DFT results

Q: What does MACE-MPA-0 (machine-learned potential) give for AlB<sub>2</sub>Sb<sub>3</sub> in Amm2 (remark: doubtful: it includes the strain energy of another functional's geometry)?
A: The E<sub>form</sub> is 0.7 eV atom⁻¹.

Q: What does PET-OMAD-S (machine-learned potential) give for Cd<sub>3</sub>Zn<sub>2</sub>S<sub>3</sub>Se<sub>2</sub> in Cm?
A: The E<sub>form</sub> is -0.7 eV atom⁻¹.

Task: estimate the revPBE result for InTiO3 in Pm-3m.
Answer: E<sub>form</sub> -1.9 eV atom⁻¹

Task: estimate the SevenNet-0 (machine-learned potential) result for TaSiC<sub>2</sub> in P3m1.
Answer: E<sub>form</sub> -0.2 eV atom⁻¹

Q: What does LDA give for MgHgS10 in C2/m (remark: doubtful: it includes the strain energy of another functional's geometry)?
A: The E<sub>form</sub> is -0.1 eV atom⁻¹.

Task: estimate the rVV10 result for Si<sub>2</sub>SeCTe<sub>5</sub> in P3m1.
Answer: E<sub>form</sub> 0.5 eV atom⁻¹

Q: What does SevenNet-0 (machine-learned potential) give for PbPdS2 in Imma (remark: doubtful: it relaxed to a cell whose proportions differ from the given one's by over 8%)?
A: The E<sub>form</sub> is -0.4 eV atom⁻¹.

Task: estimate the SevenNet-0 (machine-learned potential) result for GeSi2O6 in C2.
Answer: E<sub>form</sub> -2.4 eV atom⁻¹

Task: estimate the LDA result for CeCo2Ga2 in I4/mmm (remark: doubtful: it includes the strain energy of another functional's geometry).
Answer: E<sub>form</sub> -0.4 eV atom⁻¹

Q: What does PBE give for ScNb<sub>2</sub> in P6<sub>3</sub>/mmc (remark: doubtful: it includes the strain energy of another functional's geometry)?
A: The E<sub>form</sub> is 0.3 eV atom⁻¹.

Q: What does LAK give for NaAgSe in I4/mmm (remark: doubtful: the cell isn't fully relaxed)?
A: The E<sub>form</sub> is -0.7 eV atom⁻¹.

Q: What does MACE-MPA-0 (machine-learned potential) give for Cd<sub>2</sub>SSe in C2/m?
A: The E<sub>form</sub> is -0.5 eV atom⁻¹.

Task: estimate the PBE+U result for NiTe<sub>2</sub>V<sub>2</sub>O<sub>10</sub> in P-1.
Answer: E<sub>form</sub> -1.9 eV atom⁻¹

Q: What does PBEsol give for BaHf<sub>3</sub>O<sub>6</sub> in P4/mmm?
A: The E<sub>form</sub> is -2.8 eV atom⁻¹.

Task: estimate the PBEsol result for GeSiO4 in F-43m.
Answer: E<sub>form</sub> -2.2 eV atom⁻¹

Task: estimate the r2SCAN result for Pb<sub>2</sub>HfTiO<sub>6</sub> in P4/mmm (remark: doubtful: it includes the strain energy of another functional's geometry).
Answer: E<sub>form</sub> -2.7 eV atom⁻¹

Task: estimate the PET-OMat-S (machine-learned potential) result for Mo<sub>2</sub>Co in Fm-3m.
Answer: E<sub>form</sub> 0.6 eV atom⁻¹

Q: What does PW91 give for B2 CoFe in Pm-3m?
A: The E<sub>form</sub> is -0.1 eV atom⁻¹.

Task: estimate the LDA result for Ag<sub>3</sub>CuAu<sub>2</sub>Sn<sub>2</sub> in Pm (remark: doubtful: it includes the strain energy of another functional's geometry).
Answer: E<sub>form</sub> 0.0 eV atom⁻¹

Task: estimate the SevenNet-l3i5 (machine-learned potential) result for PbGeCSi in R3m.
Answer: E<sub>form</sub> 0.3 eV atom⁻¹

Experiment gives SrSe (Fm-3m) a formation enthalpy of -385.8 kJ/mol (298 K).
Q: What does PBEsol give for rock-salt SrSe in Fm-3m?
A: The E<sub>form</sub> is -2.1 eV atom⁻¹.

Q: What does PBEsol give for Sr<sub>2</sub>TiHfO<sub>6</sub> in I4/m?
A: The E<sub>form</sub> is -3.4 eV atom⁻¹.

Q: What does r2SCAN give for HfSn3O6 in P4/mmm (remark: doubtful: it includes the strain energy of another functional's geometry)?
A: The E<sub>form</sub> is -2.0 eV atom⁻¹.

Q: What does PBEsol give for OsMnCoSi in F-43m?
A: The E<sub>form</sub> is -0.3 eV atom⁻¹.